We ran r²SCAN+rVV10 on MoBr$_6$ in R-3 and found that its energy offset between the first and second valence bands is 0.07 eV.

We ran DFT-r2SCAN on Cu$_4$Pd$_{15}$Sc in P4/mmm and found that its absorptive part of the interband relative permittivity at 0.5 eV is 119, its absorptive part of the interband relative permittivity at 0.75 eV is 54, its absorptive part of the interband relative permittivity at 1 eV is 39, its absorptive part of the interband relative permittivity at 1.25 eV is 29, its absorptive part of the interband relative permittivity at 1.5 eV is 24 and its absorptive part of the interband relative permittivity at 2 eV is 19.

We ran DFT-HSE06 on Cu$_2$CsAtCl$_2$ in P2$_1$/m and found that its calculated E$_g$ is 3.03 eV.

We ran DFT-HSE06 on zircon-type CrEuO$_4$ and found that its calculated E$_g$ is 0.86 eV.

We ran DFT-r2SCAN on Rh2PtIn in I4/mmm and found that its principal component of the electric field gradient at the rhodium site is 1.16 ×10²¹ V/m², its rhodium electric field gradient (EFG) asymmetry parameter is 0.00, its principal component of the electric field gradient at the indium site is -2.52 ×10²¹ V/m², its indium electric field gradient (EFG) asymmetry parameter is 0.00, its In quadrupolar coupling magnitude is 47.0 MHz and its highest nuclear quadrupole resonance frequency of indium is 7.83 MHz.

When Ga$_4$Pt$_4$Sc$_3$ in Immm is calculated with DFT-r2SCAN, the (ρλ)_max (worst transport axis) is 24.2 ×10⁻¹⁶ Ω m².

When Pd$_6$MgP in R-3 is calculated with DFT-r2SCAN, the atomic volume is 15.5 Å³ per atom.

We ran DFT-r2SCAN on Ag$_3$Mg$_5$Ba$_2$ in Ibam and found that its formation enthalpy is -0.13 eV atom⁻¹.

When Sc5Ni4In in P4/mmm is calculated with DFT-r2SCAN, the atomic volume is 16.9 Å³ per atom.

We ran DFT-r2SCAN on Ir$_2$YBa$_3$O$_9$ in P6$_3$/mmc and found that its average spin moment per Ir atom including induced moments is 0.40 Bohr magnetons.

We ran DFT-r2SCAN on gallium orthovanadate (GaVO$_4$) in C2/m and found that its second-order elastic constant C$_{11}$ is 277 GPa, its second-order elastic constant C$_{12}$ is 173 GPa, its second-order elastic constant C$_{13}$ is 102 GPa, its second-order elastic constant C$_{22}$ is 321 GPa, its second-order elastic constant C$_{23}$ is 104 GPa and its second-order elastic constant C$_{33}$ is 180 GPa.

We ran DFT-r2SCAN on Zn$_9$AgPd$_2$ in P4/mmm and found that its Pd 4d partial density of states at the Fermi level per eV per Pd atom is 0.16, its Ag 4d partial density of states at the Fermi level per eV per Ag atom is 0.032 and its Zn 3d partial density of states at the Fermi level per eV per Zn atom is 0.006.